Calculated properties

A surface Mo atom (bonded to 10 Mo, and to O of the adsorbate; 0.1 Å above the adsorbate-free surface's top heavy atom; one of 3 alike) beside intact adsorbed Si(OEt)4 on bare Mo(110) (coverage 0.89 per nm²) was studied in r2SCAN on r2SCAN+rVV10 geometries (remark: partly dissociated, with a bond stretched by over 18%), where its ground-state QTAIM charge of Mo equals 0.21 e, its net Bader charge of the core-ionized molybdenum atom, core-hole charge included equals -0.22 e and its spread of the Mo 3d5/2 initial-state shifts across like atoms (highest minus lowest) equals 0.14 eV.